Computed values

Compound  Space group  System  Theory  Lowest optical phonon at the zone centre (negative if imaginary) [cm⁻¹]
La2AsTe  P4/mmm, tetragonal  at the lattice parameters of La2AsSe  DFT (PBEsol)  62.58
WLuSr2O6  C2/m, monoclinic  [100]–[010] shear strain: +6.75%  r2SCAN meta-GGA  65.34